Simulation summary

Al$_{2}$Sc$_{2}$Y$_{3}$N$_{7}$ in I4/mmm, no. 139
functional: DFT-r2SCAN
m$_{e}$*: 0.24 m0

PbSrH$_{2}$O$_{2}$ClBr in P3m1, no. 156, [11$\bar{2}$0] axis strained uniaxially by -0.8%
functional: DFT-PBEsol
m$_{e}$*: 0.46 m0

4H-GeC, -4.5% axial strain along [0001] at fixed cross-section
functional: r2SCAN+D3(BJ)-ATM
m$_{e}$*: 0.33 m0

AlAgS$_{2}$ in R$\bar{3}$m, no. 166
functional: PBEsol+U
m$_{e}$*: 0.39 m0

K2SnAs2 in Ibam
functional: PBEsol+D3
m$_{e}$*: 0.16 m0

Li$_{3}$AsO$_{4}$ in P$\bar{4}$3n, no. 218, biaxial ε$_{∥}$ = -1.5%, (001) plane
functional: DFT-PBEsol
m$_{e}$*: 0.58 m0

ordered Mg$_{0.4}$Zn$_{0.6}$S$_{0.4}$Se$_{0.6}$ in Imm2, no. 44, +2% biaxial strain in (010), no Poisson relaxation
functional: DFT-r2SCAN
m$_{e}$*: 0.18 m0

AuCdF$_{5}$ in P$\bar{1}$, no. 2, biaxial ε$_{∥}$ = -2.25%, (001) plane
functional: DFT-PBEsol
m$_{e}$*: 3.71 m0

CdGe$_{2}$O$_{2}$Cl$_{2}$ in C2/m, no. 12
functional: DFT (LDA)
m$_{e}$*: 0.55 m0

Mg4STe3 in R3m
functional: DFT-HSE06
m$_{e}$*: 0.24 m0

AgGa2PSe2 in I-4m2
functional: TASK
m$_{e}$*: 0.15 m0

Al$_{2}$Sc$_{2}$YN$_{5}$ in R3m, no. 160
functional: DFT-PBEsol
remark: doubtful: the gap is so narrow that the bands may be inverted
m$_{e}$*: 0.30 m0

ordered PbS$_{0.5}$Te$_{0.5}$ in R3m, no. 160, biaxial ε$_{∥}$ = -0.5%, (0001) plane
functional: DFT-PBEsol
m$_{e}$*: 0.12 m0

AlAg$_{2}$BSe$_{4}$ in I$\bar{4}$, no. 82
functional: vdW-DF2
m$_{e}$*: 0.12 m0

SiC in P3m1, no. 156, biaxial ε$_{∥}$ = -2%, (11$\bar{2}$0) plane
functional: DFT-PBEsol
m$_{e}$*: 0.35 m0
observed: unstrained SiC (α, wurtzite, P63mc): electron mass 0.6 m_e

Hf$_{7}$Ca$_{2}$O$_{16}$ in R$\bar{3}$, no. 148
functional: DFT-r2SCAN
m$_{e}$*: 2.62 m0